DFT results

With PET-OMat-S (machine-learned potential), we obtain for Ba5Hg [No. 12] a Voigt–Reuss–Hill shear modulus of 5.76 GPa, a Young's modulus (Voigt–Reuss–Hill average) of 14.50 GPa, a ν (Hill average) of 0.258, a speed of sound (longitudinal, polycrystalline) of 1.987 km/s, a transverse acoustic velocity v_T in polycrystalline form of 1.134 km/s and a Debye temperature derived from elastic moduli of 98.79 K.